1. Cu₃AsS₄ in Fmm2: HSEsol theoretical band gap 0.74 eV [measured: Cu3AsS4 (enargite, Pmn21): band gap = 1.28 eV]
2. BaCa₆ in R-3: PBEsol energy of formation 0.02 eV per atom
3. Ba₃Ca₃As₂P₄ in P-62m: LDA theoretical gap between filled and empty levels 0.035 eV
4. MoPt2Si3 in Pmc21, Pd substituting for Pt (10-fold site), 1 in 8: LDA (remark: doubtful: it includes the strain energy of another functional's geometry) substitution energy 0.20 eV
5. In₃GaAl₃P₇ in Cm, neutral phosphorus vacancy (site 1 of 7), 42 atoms per supercell: HSE06 theoretical widest gap near the Fermi level 0.291 eV, theoretical gap between filled and empty levels 0.000 eV, largest spin moment on one atom 0.107 μB
6. Ag₂In in I4₁/amd, (101) facet, 8.2-Å-thick slab: vdW-DF2 (remark: doubtful: it includes the strain energy of another functional's geometry) surface energy 0.30 J/m²
7. Ag₂GaAl₄ in R-3m, (11-20) facet, 4.5-Å-thick slab: HSE06 density of states within about 0.2 eV of the Fermi level 0.294 states/eV per atom
8. Y₃RuGa₃Ge₂ in P-62m: WC (remark: doubtful: it includes the strain energy of another functional's geometry) energy of formation -0.80 eV per atom
9. FeRh₂Al₃ in P4/mmm, (101) facet, 8.3-Å-thick slab: WC net moment 0.17 μB per atom
10. IrCo₅Al₆ in Cmmm, (010) facet, 6.1-Å-thick slab: PBEsol work function 4.91 eV
11. EuIrPt in Imma: WC theoretical band gap 0.00 eV
12. YZnPO in C2/m: PBEsol (remark: doubtful) mean electron mass 0.73 electron masses